{"formula": "gaseous RhH2Cl", "case": "name: chlorodihydridorhodium", "xc": "binary-encounter-Bethe (BEB) theory on Hartree-Fock orbitals with an ωB97M-V threshold", "remark": "not checked against measurements; Hartree-Fock's electronic state may differ from DFT's; a species has a lower, rearranged form", "maximum total electron-impact ionization cross section [Å²]": 9.73, "electron energy E_max at peak ionization cross section [eV]": 74}
{"formula": "gaseous MoCl4(OEt)", "case": "name: tetrachloro(ethoxo)molybdenum", "xc": "binary-encounter-Bethe (BEB) theory on Hartree-Fock orbitals with an ωB97M-V threshold", "remark": "not checked against measurements; its ionization threshold is unsure; Hartree-Fock's electronic state may differ from DFT's", "maximum total electron-impact ionization cross section [Å²]": 22.0, "electron energy E_max at peak ionization cross section [eV]": 76}
{"formula": "gaseous SO2(OH)", "case": "name: hydroxodioxosulfur", "xc": "binary-encounter-Bethe (BEB) theory on Hartree-Fock orbitals with an ωB97M-V threshold", "remark": "not checked against measurements", "maximum total electron-impact ionization cross section [Å²]": 6.42, "electron energy E_max at peak ionization cross section [eV]": 100}
{"formula": "gaseous Ir(hfac)(C2H4)", "case": "name: (ethylene)(hexafluoroacetylacetonato)iridium", "xc": "binary-encounter-Bethe (BEB) theory on Hartree-Fock orbitals with an ωB97M-V threshold", "remark": "not checked against measurements; Hartree-Fock's electronic state may differ from DFT's", "maximum total electron-impact ionization cross section [Å²]": 26.0, "electron energy E_max at peak ionization cross section [eV]": 96}